* PtPdZn4 [C2/m]: PET-MAD-S 1.6 (machine-learned potential) formation energy -0.46 eV per atom
* NbCo₃C₄ [Pm-3m, no. 221]: PBEsol formation energy 0.50 eV per atom